Simulation summary

Formula & Space group & Functional & Computed band gap [eV] \\
\hline
Re2SSeTe2 & R3m & HSE03+SOC & 0.00 \\